First-principles data

r2SCAN meta-GGA gives a neutral Al vacancy (14-fold site) in LuCu4Al8 (Immm) (26-atom cell, from the pure elements) (remark: doubtful: it includes the strain energy of another functional's geometry) a formation enthalpy of 0.91 eV. rVV10 gives the (110) surface of rock-salt PbSe (Fm-3m) (4.4 Å film) a CBM depth below vacuum of 3.48 eV. In the lab, PbSe (Fm-3m) shows an electron affinity of 4.2 eV. SevenNet-0 (machine-learned potential) predicts that a neutral tungsten-site vacancy (VW) (site 2 of 2) in CuW2Ti2 (Cm) (25-atom supercell, elemental reference states) (remark: doubtful: it relaxed to a cell whose proportions differ from the given one's by over 8%) has a formation enthalpy of 1.96 eV. GGA-PBEsol gives SnMg4GeSi2O12 (P1) a hole effective mass mh* harmonically averaged over directions of 4.180 m_0. GGA-PBEsol gives the (100) facet of Al2InP2As (Imm2) (6.0 Å thick film) a surface energy of 0.86 J/m^2. GGA-PBEsol gives a neutral arsenic-site vacancy (VAs) (next to 2 Al and 2 Ga) in AlGa2As2Sb (Imm2) (30-atom supercell) an average outward displacement of the defect's nearest neighbors of -0.398 Å and a largest atomic shift in the host crystal of 0.584 Å. DFT-LDA predicts that the (11-20) facet of CrMo3N4 (P-6m2) (4.2 Å thick film) (remark: doubtful: it includes the strain energy of another functional's geometry) has a surface energy of 2.86 J/m^2. GGA-PBEsol predicts that a neutral silicon-site vacancy (VSi) in Ti2CSi (Pmm2) (+0.8% biaxial strain in the (001) plane of the ordered structure, 32-atom supercell) has an average outward displacement of the defect's nearest neighbors of 0.044 Å and a largest atomic shift in the host crystal of 0.150 Å.